Calculated properties

Task: estimate the r²SCAN result for CoNa2O3 (Cmme, #67).
Answer: formation energy per atom -1.40 eV per atom